[HSE06-D3(BJ)//r²SCAN+rVV10] clean (001) surface of germanium with 2×1 periodicity, reaction As (adatom) + Ge (top layer) → As (top layer) + Ge (adatom) (an adatom's exchange into the top layer), surface cell area 2.56 nm² (remark: not checked against measurements; its electronic state is in doubt): activation barrier = 0.89 eV, reverse barrier = 0.93 eV
[rev-vdW-DF2//r²SCAN+rVV10] bare Si(001)-2×1 surface with one Sb atom buried just below the reaction site, reaction Si2H6(g) → Si2H5* + H* (dissociative adsorption) at the two atoms of one dimer (bare Si and bare Si), surface cell area 2.36 nm² (remark: r2SCAN+rVV10 missed its lab check on barriers; its electronic state is in doubt): activation barrier (from the adsorbed state) = 0.40 eV, transition-state energy (relative to the separated reactants) = -0.18 eV, reverse barrier = 1.90 eV, overall barrier (largest rise from any state to a later one) = 0.40 eV